compound & system & functional & remark & result \\
\hline
Si–O bond-breaking reaction of Si(OH)3-OTi(OH)3 (a molecular model of titanium silicate) with HF and H3O⁺ acting together in water & 1 M pre-complexed etchant, +3 explicit H2O, associative route & PBE0-D3(BJ)/SMD//B3LYP-D4 & this method missed its lab check; the change with temperature is unreliable; the metal has fewer neighbors than in many solids, so may react far more easily than its film; the metal may hold too few waters; forms with a further bridge, which can be much lower, were left out & common logarithm of the transition-state theory (TST) rate per bond per second with 1 molar pre-associated etchant at 80 °C 7.4 \\
hydrolytic cleavage of the tin–oxygen bond of the SnO2 model compound Sn(OH)3-OSn(OH)3 by H2O in an aqueous medium & extra explicit H2O: 3, medium: pure water, reaction: hydrolysis & ωB97M-V/C-PCM//B3LYP-D4 & this method missed its lab check; the change with temperature is unreliable; the metal has fewer neighbors than in many solids, so may react far more easily than its film; the metal may hold too few waters; ωB97M-V's barriers on metals are below measured ones; forms with a further bridge, which can be much lower, were left out & log10 of the per-bond transition state theory rate in s⁻¹ at 80 °C in pure H2O 5.6; log10 of the per-bond transition state theory rate in s⁻¹ at 160 °C in pure H2O 6.8 \\